Simulation summary

- Al₂MnCu (P4/mmm, #123), (1 1 0) surface plane, 8.0 Å film: optB88-vdW electron work function 4.51 eV
- Zr₂N (P4₂/mnm, #136), (0 0 1) surface plane, 4.9 Å film: DFT-PBEsol electron work function 3.43 eV